Formula & Space group & Case & Theory & Result \\
\hline
columbite-type MgV$_{2}$O$_{6}$ & - & - & r2SCAN & highest infrared-active longitudinal optical mode frequency 955 cm-1 \\
Sr2BiGaS5 & Cmc21 & - & r2SCAN+rVV10 and r2SCAN & electron polaron coupling constant α 1.51; polaron binding energy for electrons 43 meV; m*$_{pol}$ (electron) 0.44 m_0; dimensionless Fröhlich hole–phonon coupling constant 2.33; E$_{bind}$ of the hole polaron 67 meV; polaron mass for holes 1.4 m_0 \\
Cd$_{4}$OS$_{3}$ & Pmn2$_{1}$ & calculated at 300 K & r2SCAN & median phonon mean free path for heat conduction 74 nm; median velocity of the phonons responsible for heat conduction 1.7 km s⁻¹; median phonon lifetime (heat-carrying modes) 43 ps \\
C8H6CdClN3O3S & P21 & - & r2SCAN and r2SCAN+rVV10 & largest linear electro-optic coefficient 0.82 pm/V; largest product of the cubed refractive index and the Pockels coefficient 3.64 pm/V; maximum n³r/ε with ε along the applied field 0.87 pm/V \\
MgZnTi$_{2}$O$_{6}$ & R3 & calculated at 300 K & r2SCAN & cubic anharmonic force as a percentage of the harmonic force at classical thermal displacements 15; % of heat-carrying phonon scattering from 4ph processes 9; Wigner coherence term as a percentage of total κ$_{L}$ 9 \\
B2 ScAg & Pm-3m & - & r2SCAN & phonon contribution to the Helmholtz free energy (T = 50 K) 22 meV per atom; phonon contribution to the Helmholtz free energy (T = 100 K) 16 meV per atom; phonon contribution to the Helmholtz free energy (T = 200 K) -11 meV per atom; phonon contribution to the Helmholtz free energy (T = 298 K) -48 meV per atom; phonon contribution to the Helmholtz free energy (T = 600 K) -208 meV per atom; phonon contribution to the Helmholtz free energy (T = 1000 K) -479 meV per atom \\
Ba$_{3}$CaGe$_{2}$O$_{6}$ & P-3m1 & electrons as charge carriers & HSE06 + SOC & thermopower at 900 K for a doping level of 1e+18 cm⁻³ -759 uV/K; thermopower at 900 K for a doping level of 1e+19 cm⁻³ -561 uV/K; thermopower at 900 K for a doping level of 1e+20 cm⁻³ -364 uV/K; thermopower at 900 K for a doping level of 1e+21 cm⁻³ -175 uV/K \\
SrSn$_{2}$O$_{3}$ & Pcca & hole-type charge carriers & HSE06 + SOC & thermopower at 900 K for a doping level of 1e+18 cm⁻³ 754 uV/K; thermopower at 900 K for a doping level of 1e+19 cm⁻³ 556 uV/K; thermopower at 900 K for a doping level of 1e+20 cm⁻³ 359 uV/K; thermopower at 900 K for a doping level of 1e+21 cm⁻³ 172 uV/K \\
YCuW2O8 & P2/c & at 300 K & r2SCAN & wavenumber below which modes carry 50% of the heat in a polycrystal with 100 nm grains 55 cm-1; wavenumber below which modes carry 90% of the heat in a polycrystal with 100 nm grains 360 cm-1 \\
Mg$_{3}$Nb$_{2}$O$_{8}$ & Cmce & - & r2SCAN & hull distance 46 meV per atom; E$_{coh}$ 6.09 eV/atom; ρ$_{calc}$ 4.12 g/cm³ \\
tetragonal Na$_{3}$PS$_{4}$ & P-42$_{1}$c & - & r2SCAN & one-dimensional r.m.s. amplitude of vibration of sodium atoms at 0 K 0.082 Å; one-dimensional r.m.s. amplitude of vibration of phosphorus atoms at 0 K 0.050 Å; one-dimensional r.m.s. amplitude of vibration of sulfur atoms at 0 K 0.060 Å \\
Mg8Mn3O11 & R-3m & at 600 K & r2SCAN+U & a-axis lattice thermal conductivity 6.8 W m⁻¹ K⁻¹; b-axis lattice thermal conductivity 6.8 W m⁻¹ K⁻¹; lattice thermal conductivity κ$_{l}$ in the c direction 4.5 W m⁻¹ K⁻¹ \\